Calculations on an isolated sheet of CoSb2S4 with PBEsol yield a work function of 4.8 eV.